Computed values

At the r²SCAN+rVV10 level, a free-standing (101) film of 5 cation layers cut from non-polar orthorhombic (Pbcn) HfO2 (indexed on a 4.9 × 5.7 × 5.2 Å cell, bare) (remark: not checked against measurements) shows a mean bond length of O bound to 2 cations (at the surface) of 2.00 Å, a mean Bader charge of O bound to 2 cations (at the surface) of -1.26 e, a mean bond length of O bound to 3 cations (at the surface) of 2.14 Å and a mean Bader charge of O bound to 3 cations (at the surface) of -1.34 e.

According to r²SCAN+rVV10, an unsupported 7-cation-layer (010) slab cleaved from ferroelectric o-Hf₀.₅Zr₀.₅O₂ (Pca21) (P ∥ c, alternating Hf/Zr planes, unpassivated) (remark: not checked against measurements) has a mean bond length of O bound to 2 cations (at the face with the higher vacuum level) of 2.04 Å, a mean Bader charge of O bound to 2 cations (at the face with the higher vacuum level) of -1.27 e, a mean bond length of O bound to 3 cations (at the face with the higher vacuum level) of 2.11 Å and a mean Bader charge of O bound to 3 cations (at the face with the higher vacuum level) of -1.33 e.

According to r²SCAN+rVV10, a free-standing (010) film of 6 cation layers cut from monoclinic (P21/c) ZrO2 (with 1 × (O added as a peroxide) on each face per 27 Å² cell) (remark: not checked against measurements) has a mean bond length of O bound to 2 cations (at the surface) of 1.98 Å, a mean Bader charge of O bound to 2 cations (at the surface) of -1.22 e, a mean bond length of O bound to 4 cations (at the surface) of 2.22 Å, a mean Bader charge of O bound to 4 cations (at the surface) of -1.36 e, a mean bond length of peroxide O bound to 2 cations (at the surface) of 2.18 Å and a mean Bader charge of peroxide O bound to 2 cations (at the surface) of -0.66 e.